First-principles data

P at the Σ5 (310)[001] symmetric tilt grain boundary in bcc Mo, one solute atom per 0.78 nm² / DFT (PBEsol) (remark: only its sign in r2SCAN was checked against measurements) / free-surface minus interface segregation energy per solute atom (Rice-Wang, negative = embrittling), with the most stable site on either fracture surface -1.46 eV